Simulation summary

Within r2SCAN+rVV10, the reaction MoOF4 → MoOF3* + F* on amorphous Ta2O5 film surface with an areal OH density of 4.7/nm² (1.27 nm² surface unit cell) (remark: one patch of a glass that a learned potential made; the slab has a lower form) is found to have a Bader charge of the reacting Ta atom at the transition state of 3.05 e, a Bader charge of the reacting O atom at the transition state of -1.15 e, a Bader charge of the reacting Mo atom at the transition state of 2.97 e and a Bader charge of the reacting F atom at the transition state of -0.70 e. The reaction O-TaCl4* + H → O-TaCl3* + HCl (ligand's removal by a hydrogen atom; following O-H* + TaCl5 → O-TaCl4* + HCl; the grafted Ta is bonded to one O and one OH of the surface) on α-cristobalite SiO2(101) surface with 4.9 single silanol groups/nm² (1.63 nm² surface cell) was studied in r2SCAN+rVV10 (remark: charges from the smooth valence density), where its Bader charge of the reacting Ta atom at the transition state equals 2.64 e, its Bader charge of the reacting Cl atom at the transition state equals -0.45 e and its Bader charge of the reacting H atom at the transition state equals 0.05 e.